r²SCAN+rVV10 with HSE06 band edges run on Bi6WO12 in R-3, rhombohedral, point defect V_O, site 18f at 0.04 0.2 0.39, in the growth that favours it most (remark: further charges may be stable) finished: formation energy with Fermi level at valence band top (charge +2) = -2.82 eV, formation energy with Fermi level at valence band top (charge +1) = -0.43 eV, formation energy with Fermi level at valence band top (charge 0) = 1.28 eV
r²SCAN with HSE06 band edges run on CaLaGa3S7 in P21, monoclinic, point defect N_S, site 2a at 0.3 0.62 0.73, in the growth that favours it most (remark: further charges may be stable) finished: formation energy with Fermi level at valence band top (charge +1) = 2.12 eV, formation energy with Fermi level at valence band top (charge 0) = 2.08 eV, formation energy with Fermi level at valence band top (charge -1) = 2.68 eV
r²SCAN with HSE06 band edges run on AgCuHgSiSe4 in I-4, tetragonal, point defect V_Se, in the growth that favours it most finished: formation energy with Fermi level at valence band top (charge +2) = 0.80 eV, formation energy with Fermi level at valence band top (charge 0) = 1.08 eV, formation energy with Fermi level at valence band top (charge -1) = 2.27 eV, formation energy with Fermi level at valence band top (charge -2) = 3.40 eV
r²SCAN with HSE06 band edges run on Sm2CoScO6 in P21/c, Sm antisite on the Sc site, in the growth environment that most promotes this defect (remark: further charges may be stable) finished: formation energy with Fermi level at valence band top (charge 0) = 1.86 eV
r²SCAN with HSE06 band edges run on clinopyroxene CaMgSi2O6, point defect Mn_Mg, in the growth that favours it most finished: formation energy with Fermi level at valence band top (charge +2) = -4.54 eV, formation energy with Fermi level at valence band top (charge +1) = -2.96 eV, formation energy with Fermi level at valence band top (charge 0) = -0.03 eV, formation energy with Fermi level at valence band top (charge -1) = 7.73 eV
r²SCAN with HSE06 band edges run on Mg2ZnSeS2 in Cmc21, orthorhombic, point defect V_Mg, in the growth that favours it most finished: formation energy with Fermi level at valence band top (charge -2) = 5.57 eV
r²SCAN with HSE06 band edges run on anatase (TiO2), point defect Mo_Ti, in the growth that favours it most (remark: further charges may be stable) finished: formation energy with Fermi level at valence band top (charge +2) = -5.27 eV, formation energy with Fermi level at valence band top (charge +1) = -2.38 eV, formation energy with Fermi level at valence band top (charge 0) = 1.03 eV
r²SCAN with HSE06 band edges run on Ca3InP3 in Pnma, interstitial In, in the growth that favours it most finished: formation energy with Fermi level at valence band top (charge +3) = -0.32 eV, formation energy with Fermi level at valence band top (charge +1) = 1.71 eV, formation energy with Fermi level at valence band top (charge 0) = 3.14 eV, formation energy with Fermi level at valence band top (charge -2) = 6.15 eV, formation energy with Fermi level at valence band top (charge -3) = 7.67 eV